Calculated properties

TiTaFePt in #216, constrained to the TiTaFeCo lattice by r2SCAN -> B0 309 GPa
SnMoS4, atomically thin sheet by HSE12s (remark: doubtful: the gap is so narrow that the bands may be crossed or inverted) -> theoretical smallest valence-to-conduction band gap at the same k-point 0.287 eV